Simulation summary

## ZrV₄Ru₅ (space group No. 123), Zr_Ru⁰ center (14-fold site), 40-atom cell, μ_i = μ_i(pure element)
r²SCAN+rVV10 results
E_f: 0.88 eV

## Sr₃Zn₂Ga (space group No. 164)
MACE-MPA-0 (machine-learned potential) results
G_H: 21.12 GPa
Hill-averaged Young's modulus: 50.74 GPa
stiffness matrix element C11: 57.87 GPa
stiffness matrix element C12: 14.51 GPa
stiffness matrix element C13: 12.63 GPa
stiffness matrix element C33: 59.39 GPa

## TiSnPtS6 (space group R3), sheet, 3 layers
HSE06+D3 results
remark: doubtful: the cells may differ in a second way, such as a distortion that only some of them made, so their differences needn't come from the stated change
CBM depth below vacuum: 5.30 eV

## Ta₄AlGe (space group No. 97)
PET-OMAD-S (machine-learned potential) results
volume per atom: 16.6 Å^3/atom

## Mn₃Fe₆CoPt₂ (space group No. 25), V_Mn⁰ center (site 1 of 3), 48-atom host supercell
PBEsol results
remark: doubtful
avg. 1NN radial relaxation around the defect (+ outward, − inward): -0.036 Å
maximum atomic displacement in the host lattice: 0.085 Å

## SrMgRh₄ (space group No. 216), V_Sr⁰ center, 24-atom cell, μ_i = μ_i(pure element)
HSE06 results
remark: doubtful: it includes the strain energy of another functional's geometry
E_f: 2.49 eV

## Co₂PdNi (space group No. 156), Cu_Pd center (next to 3 Co and 9 Pd), dopant: Cu, 25%
AM05+SOC results
total magnetization of the cell: 16.67 Bohr magnetons
maximum atom-resolved spin moment: 1.837 Bohr magnetons
maximum absolute local orbital moment: 0.083 Bohr magnetons

## HfCu₄Zn₄ (100) surface (space group No. 139), film thickness 4.2 Å
r²SCAN results
remark: doubtful
vacuum work function: 4.45 eV

## W₂Ir₉Ni (space group No. 123), V_W⁰ center, 48-atom cell, μ_i = μ_i(pure element)
PET-OMat-S (machine-learned potential) results
E_f: 3.05 eV

## ordered SrGa₁.₅Al₀.₅ (space group No. 187), V_Sr⁰ center, 24-atom cell, μ_i = μ_i(pure element)
MACE-MPA-0 (machine-learned potential) results
E_f: 2.66 eV

## Ag2HgGeSSe3 (space group Cm)
PET-MAD-S 1.6+D3(BJ) (machine-learned potential) results
formation energy per atom: -0.26 eV atom⁻¹

## Ca8Ga2Si (space group C2/m), (100) surface, 8.5 Å film
PBEsol results
electronic density of states near the Fermi level (within about 0.2 eV): 0.973 states/eV per atom